DFT-HSE06 run on monoclinic HfO2 (P21/c), In on Hf's site next to N on O's site, in its lowest form at each charge (remark: the supercell may bias an open shell's anisotropy; not checked against measurements) finished: slope of the formation energy with tensile biaxial strain in the (001) plane (charge +3, Fermi level at the valence band top) = -42 meV/%, slope of the formation energy with tensile strain under uniaxial stress along [100] (charge +3, Fermi level at the valence band top) = -33 meV/%